Computed values

| Crystal | Symmetry | Case | Method | Remark | Result |
|---|---|---|---|---|---|
| Pca2_1 ZrO2:(La,Sc) with 3.12% La and 3.12% Sc on the cation sublattice and 1.56% charge-compensating V_O on the O sublattice | - | stress-free, one Zr30LaScO63 SQS, monodomain, 1 = long axis, 3 = polarization direction with fluorite as the nonpolar reference | DFT (LDA) | not checked against measurements | elastic tensor component C44 83 GPa; elastic tensor component C55 85 GPa; elastic tensor component C66 116 GPa |
| NiSi2 (nickel disilicide) | Fm-3m, No. 225 | Pd_Ni center, chemical-potential range limited by precipitation of the pure elements or by vacancies forming spontaneously, without other compounds as competing phases | DFT-r2SCAN | not checked against measurements | defect formation energy of dissolved Pd, Ni-rich chemical potentials, bulk Pd reference 0.15 eV; defect formation energy of dissolved Pd, Si-rich chemical potentials, bulk Pd reference -0.19 eV |
| unmodified NiAl (110) surface | - | ordered monolayer of the alcohol C12H26O (R-OH → RO* + ½ H2, R = dodecyl) | optB88-vdW on rev-vdW-DF2 geometries | this kind of calculation missed its lab check | energetically most favourable coverage on a per-molecule basis, of 3.46 and 4.33 4.33 molecules/nm² |
| unmodified TiC (100) surface | - | ordered monolayer of the amine C4H11N (R-NH2 → RNH2*, R = butyl), grafting density 4.29 molecules/nm², 2 per simulation cell | rev-vdW-DF2 | - | number of gauche defects in the tails 0 per cell; mean number of surface anchoring bonds 1 per molecule; average N(molecule)–Ti(surface) bond distance 2.34 Å |
| TiN(001)/m-HfO2(010)/TiN(001) stack with 7.5 extra O atoms per nm² | - | Hf atom (bonded to 6 O at 2.02 to 2.19 Å; 2.0 Å from the defect's centre; 3.4 Å into the monoclinic HfO2(010) from the electrode's outer plane) at an O vacancy (4.1 Å into the monoclinic HfO2(010) from the electrode's outer plane) in a stack | PBEsol ΔSCF on r2SCAN geometries | atoms' shifts narrowly missed their lab check; one small model of the interface; includes a wider rearrangement of the stack; atoms move off their sites; the defect has rebonded away from its first site; a lower structure may be missing; the frozen core made Hf's shifts 21% too large in test molecules | ΔEB(Hf 4f) relative to the same atom in the defect-free system 0.31 eV; ΔEB^initial(Hf 4f) vs. the same atom without the defect 0.35 eV; final-state (screening) contribution to the Hf 4f binding energy shift relative to the same atom in the defect-free structure -0.04 eV |
| ordered Hf0.5Zr0.5O2 | Pc, No. 7 | nearest-neighbor N_O–Sr_Hf pair, polar orthorhombic phase, Hf and Zr in alternate (001) planes, charge 0, spin 1/2, on the O site with 2 Hf and 1 Zr at a mean 2.11 Å, about C1 symmetry, nucleus: Sr with 7 O at 2.34 to 2.93 Å and 1 N at 2.70 Å, part of the defect, 2.7 Å from the atom with the most spin | DD-PBE0 on HSE06 geometries | - | electric quadrupole coupling constant of strontium-87 81.5 MHz; spin-up minus spin-down electron count in the atom's Voronoi cell 0.002 electrons |
| CH2CH* → CH2C* + H* on the Al-terminated Ni2Al3(10-11) surface | - | - | harmonic transition-state theory on rev-vdW-DF2 | this method missed its lab check on barriers | log10(k1/s⁻¹), forward step, T = 200 °C 6.2; log10(k1/s⁻¹), forward step, T = 300 °C 7.4; log10(k1/s⁻¹), forward step, T = 400 °C 8.3; log10 of the reverse rate constant in s⁻¹ at 300 °C, per site at unit coverages 4.1 |
| a 4-atom Mg cluster on Co(0001) | - | lowest heaped or upright form | RPBE | - | shortest Mg-Mg distance in the cluster 3.07 Å; shortest interatomic distance to Co in the surface 2.52 Å; Σq_Bader over the cluster atoms 2.57 e; μ_spin(cluster), Hirshfeld 0.6 μB; E_adh (vs. isolated cluster at its as-adsorbed geometry, positive if bound) 4.30 eV |
| the aqueous cleavage of the Si-O bond of Si(OH)3-OH by water (helped by H2SO4) | - | 3 further explicit waters, etchant at 1 mol/L, its parts already together, associative path | PBE0-D3(BJ)/SMD//B3LYP-D4 | this method missed its lab check | Gibbs energy of activation at 25 °C taken as the largest increase from the reactants or any preceding minimum 65.0 kJ mol⁻¹; per-bond log10 TST rate (rate in s⁻¹) for 1 M preassociated etchant at T = 25 °C 1.4 |
| bulk Fe | Im-3m | etch reaction Fe(s) + 2 HCl(g) + 2 N2H4(g) → FeCl2(N2H4)2(g) + H2(g) | r2SCAN+rVV10 | - | overall energy of reaction per atom etched -1.96 eV |
| α-aluminum oxide | R-3c, No. 167 | Au_Al center, charge +1, spin 1/2, about C1 symmetry, nucleus: O with 3 Al at 1.84 to 2.00 Å and 1 Au at 2.16 Å, 2.16 Å from the atom with the most spin | DFT-HSE06 | - | ¹⁷O isotropic hyperfine coupling constant -75.2 MHz; ¹⁷O dipolar hyperfine coupling T (A∥ = a_iso + 2T) -40.0 MHz; spin-up minus spin-down electron count in the atom's Voronoi cell 0.226 electrons; s-orbital spin population in the atom's PAW sphere 0.010 electrons; l = 1 component of the spin population in the atom's PAW sphere 0.200 electrons |
| wurtzite gallium(III) nitride | - | nearest-neighbor S_N–Vac_N pair, charge +1, spin 1/2, about C1 symmetry, nucleus: Ga with 3 N at 1.93 to 1.98 Å, 3.09 Å from the atom with the most spin | r2SCAN on HSE06 geometries | the isotropic part lacks core polarization; in a test radical the isotropic part was over 25% off the all-electron value | Fermi contact term for ⁶⁹Ga 772 MHz; anisotropic part (A∥ − a_iso)/2 of the ⁶⁹Ga hyperfine interaction 35.9 MHz |
| gallium zinc oxide (amorphous, 1 Ga per 1 Zn) | - | O atom (neighbours Ga at 1.81 Å (which has 4 O), Zn at 1.87 Å (3 O), Zn at 1.93 Å (4 O); 3.08 Å from the defect) at an O vacancy (charge +2; the missing O was bonded to 3 Ga; nearest metals Ga at 1.8 Å, Ga at 2.2 Å, Ga at 2.5 Å, Zn at 2.9 Å and Zn at 3.8 Å) | r2SCAN with a full core hole | such values missed their lab check; a learned potential made the glass; includes a lasting rearrangement of the glass | O K-edge absorption onset shift relative to the same atom without the defect 0.00 eV; shift in the center of gravity of the O K-edge absorption relative to the same atom without the defect 0.13 eV |
| gaseous MoCl2I2 | - | - | r2SCAN-D4//ωB97X-D3(BJ) | the singlet is spin-contaminated, so the true gap may be twice this | relative energy of the singlet (triplet taken as zero) 40.4 kJ mol⁻¹ |
| V_O + H near the interface of a-Al2O3 on a-In3GaZn2O8 | - | z = 1.3 Å into amorphous Al2O3, with z = 0 at interface 1 | DFT-HSE06 | one site in one model; the defect moves or rebonds away from this site; a lower state of another sort isn't counted; a lower structure may be missing; the passivant doesn't stay bonded at the defect; includes a wider rearrangement of the stack; not checked against measurements | binding energy with respect to atomic H (positive = exothermic binding) at EF = EV + Eg/2 of amorphous In3GaZn2O8 4.42 eV; hydrogen binding energy (positive when bound, relative to the free atom) for EF at the bottom of the conduction band of amorphous In3GaZn2O8 3.29 eV |
| indium zinc oxide (amorphous, 5 In per 1 Zn) | - | In atom (bonded to 5 O at 2.08 to 2.19 Å), quenched, defect-free, sample ID 5 | r2SCAN with semicore states | such values missed their lab check, which had only other elements; a learned potential made the glass | ¹¹⁵In NQCC (C_Q) 210 MHz |
| cubic BN (F-43m) with C at 6.25% of the N positions and a dopant density of 5.3 × 10²¹ /cm³ | - | periodically repeated neutral dopants, lattice constants fixed at the undoped r2SCAN values, no SOC | LAK on r2SCAN geometries | not checked against measurements | E(lowest split CBM level, doped) − E_CBM(undoped) 0.142 eV; spectral weight of the lowest sublevel of the split CBM 67 %; doping-induced shift of the second-lowest level of the split conduction band edge 0.373 eV; unfolded spectral weight of the second-lowest component of the split conduction band minimum 33 % |
| reaction MoCp2Cl2(g) + 2 SiH(CH3)3(g) → Mo(s) + 2 SiCl(CH3)3(g) + 2 CpH(g) | - | - | rev-vdW-DF2 | this method missed its lab check, putting depositions too far uphill | ΔE_elec of reaction -0.85 eV; thermodynamic driving force as ΔG of reaction at 200 °C, each gas at 1 bar -1.69 eV; thermodynamic driving force as ΔG of reaction at 300 °C, each gas at 1 bar -1.87 eV; thermodynamic driving force as ΔG of reaction at 400 °C, each gas at 1 bar -2.05 eV |
| low-cristobalite SiO2(101) (single-silanol coverage: 4.9 nm⁻²) | - | band of the antisymmetric C-H stretch of CH3 bonded to C (2 modes per cell) at the reacting site before the step O-Hf(NEtMe)(OH)2* + H2O → O-Hf(OH)3* + HNEtMe (earlier: Hf(NEtMe)4 binds at O-H and loses NEtMe as HNEtMe, then H2O replaces the grafted group's NEtMe with OH, releasing HNEtMe (twice)), 1.6 nm² per periodic cell | DFT-PBEsol | - | ⟨d⟩ of the stretching bonds 1.103 Å |
| deposition of Mo5Si3(s) from 5 Mo(CO)6(g), 3 SiCl4(g) and 6 H2(g) with release of 30 CO(g) and 12 HCl(g) | - | - | CCSD(T) with measured sublimation enthalpies and rev-vdW-DF2's formation energy of the solid | - | ΔH_rxn(298 K) 18.37 eV |
| reaction Ni(CH2CHCH2)Cp(g) + 8 H2O2(g) → Ni(s) + 8 CO2(g) + 13 H2(g) | - | - | ωB97M-V with measured sublimation enthalpies | this method missed its lab check | ΔH_rxn(298 K) -23.80 eV |
| Ga vacancy near the HfO2/GaN(0001) interface | - | GaN (000-1) N-face against HfO2, interface 2, 1.6 Å into GaN, site bonded to 4 N | DFT-HSE06 | one site in one model; shallow levels aren't counted; includes a wider rearrangement of the stack; the defect moves or rebonds away from this site | stable charge state at the VBM of GaN 4 e; charge state with the lowest formation energy for EF at the CBM of GaN -3 e |
| loss of one H atom from adsorbed CH3OH to the Rh(111) surface, leaving CH3O* and H*, at an oxygen precoverage of 11.9 atoms per nm² | - | slab cell with a surface area of 1.01 nm² | r2SCAN+rVV10//rev-vdW-DF2 | the same calculation in rev-vdW-DF2 missed its lab check on clean surfaces' barriers; the slab's lower magnetic state isn't used | activation energy from the adsorbed reactant 1.52 eV; activation energy of the reverse reaction from the separately adsorbed products 0.39 eV; ETS relative to the gas-phase reactant 0.49 eV; transition-state destabilization relative to the clean surface, both energies referenced to the gas (positive = less stable) 0.45 eV |
| Ti(OiPr)4 adsorbed on a free monolayer of WS2 | - | undissociated, 0.72 molecules/nm² | rev-vdW-DF2//r2SCAN+rVV10 | not checked against measurements | adsorbate binding energy Eb (more negative = stronger binding) -0.94 eV |
| amorphous InGaZnO4 of low density (4.75 g/cm³) | - | O atom (bonded to 1 In, 1 Ga and 1 Zn; to 1 In, 1 Ga and 2 Zn without the defect; 2.70 Å from the defect) at interstitial H (charge +1; as a hydroxyl; nearest metals Ga at 2.4 Å, Zn at 2.6 Å, In at 2.7 Å, Ga at 3.2 Å and Zn at 3.3 Å) | LAK on r2SCAN geometries | such values missed their lab check; a learned potential made the glass; includes a lasting rearrangement of the glass | electric quadrupole coupling constant C_Q of the O-17 nucleus 4.48 MHz |
| ordered AlSb0.125As0.875 | F-43m, No. 216 | Ru_i center, ordered alloy | DFT-HSE06 | - | distance between Ru and its nearest neighbor Al in the +2 charge state 2.60 Å; distance between Ru and its nearest neighbor Al in the +1 charge state 2.57 Å; distance between Ru and its nearest neighbor Al in the 0 charge state 2.53 Å |
| cuprite copper(I) oxide | - | H_i center, spin magnetic moments of 0 and 1 μB in charge states +1 and 0, respectively, metastable in charge state +1 | DFT-HSE06 | such values missed their lab check | lattice relaxation energy in charge state +1, starting from the relaxed structure of charge state 0 0.13 eV; SHR in charge state +1, from the geometry of charge state 0 5.7; effective phonon energy at charge +1, +1/0 configuration coordinate 17 meV; lattice relaxation energy in charge state 0, starting from the relaxed structure of charge state +1 0.13 eV; SHR in charge state 0, from the geometry of charge state +1 6.1; effective phonon energy at charge 0, +1/0 configuration coordinate 17 meV |
| Re at the Σ11 (113)[1-10] symmetric tilt grain boundary of fcc Cu | - | most favorable segregation site, 1 solute per 0.85 nm² | DFT-r2SCAN | - | minimum Re-Cu distance from the solute 2.55 Å; Bader charge of the Re solute 0.02 e; m_Hirshfeld of the Re solute 0.00 μB; atomic volume of the Re solute (Voronoi) 12.5 Å3 |
| Si2CN4 (silicon carbodiimide nitride) | Aea2, No. 41 | vanadium atom occupying a C lattice site | DFT-r2SCAN | - | distance between V and its nearest neighbor N in the +2 charge state 1.64 Å; off-centre displacement of the V atom at charge +2 1.20 Å; distance between V and its nearest neighbor N in the +1 charge state 1.66 Å; off-centre displacement of the V atom at charge +1 1.14 Å; distance between V and its nearest neighbor N in the 0 charge state 1.68 Å; off-centre displacement of the V atom at charge 0 1.14 Å |
| Mo(110)/w-ZnO(0001)/Mo(110) capacitor in short circuit | - | 8 cation monolayers thick, bcc molybdenum strained to fit the film, single domain | HSE06 band edges on the r2SCAN+rVV10 line-up | this method missed its lab check; an interface reacted; carriers spilled into the film in r2SCAN+rVV10, so barriers and fields reflect a pinned band edge, not the interface | electron injection barrier at the electrode from which the polarization points away -0.27 eV; n-type Schottky barrier with polarisation pointing towards the interface -0.16 eV; hole Schottky barrier height with polarization pointing away from the interface 2.82 eV; hole Schottky barrier height with polarization pointing toward the interface 2.71 eV |
| zinc-blende ZnSe | F-43m | Cl on Se's site next to N on Se's site, charge 0, Cs symmetry | HSE06 at r2SCAN's lattice | - | average N–Zn bond length (4 bonds of the defect N, 64-site supercell, single k-point) 1.961 Å |
| bare Ir(111) | - | ordered monolayer of the alcohol C18H38O (R-OH → RO* + ½ H2, R = octadecyl), 5.24 molecules per nm², 1 per cell | r2SCAN+rVV10 on rev-vdW-DF2 geometries | this kind of calculation missed its lab check; such changes were mostly too negative | work function shift relative to the uncoated surface -1.14 eV |